First-principles data

Task: estimate the AM05 result for a neutral S-on-Nb antisite (13-fold site) in Nb5S2 in P-1 (28-atom cell).
Answer: density of states within about 0.4 eV of the Fermi level 0.708 states/eV per atom

Task: estimate the r²SCAN result for the (110) surface of Mg3RhCu2 in P4/mmm (8.9 Å film) (remark: doubtful).
Answer: density of states within about 0.2 eV of the Fermi level 0.611 states/eV per atom

Q: What does GGA-PBEsol give for Sb_Hf (next to 6 S) in a sheet of Hf2TiS5Se (25% Sb doping)?
A: The calculated widest gap near the Fermi level is 0.238 eV and the calculated gap between filled and empty levels is 0.000 eV.

Q: What does r²SCAN give for Rh substituting for Mo (site 1 of 2) in MoN in P63/mmc (1 in 16)?
A: The lattice constant a is 2.851 Å, the lattice constant c is 11.42 Å, the mean distance from the doped site to its 6 nearest neighbours is 2.306 Å and the change in volume per atom is 0.479 %.

Task: estimate the r2SCAN+SOC result for In substituting for Pt in fluorite-type PtSn2 in Fm-3m (1 in 8) (remark: doubtful).
Answer: substitution energy 2.6 eV

Task: estimate the HSE12s result for neutral Ta_Hf in Hf3Zr3TaN8 in R-3m, #166 (supercell size: 30 atoms).
Answer: density of states within about 0.4 eV of the Fermi level 0.255 states/eV per atom

Task: estimate the rVV10 result for Se_Te (site 7 of 8) in NbWMo2Te8 in Pm, #6 (1 in every 32 substituted).
Answer: substitution energy -0.4 eV

Task: estimate the r²SCAN result for Rb_Ba (site 2 of 2) in Ba2MnO3 in C2/c, #15 (1 in every 8 substituted) (remark: not the ground state).
Answer: lattice constant a 5.780 Å, lattice constant b 11.57 Å, lattice constant c 12.82 Å, mean distance from the doped site to its 6 nearest neighbours 2.923 Å and change in volume per atom -0.351 %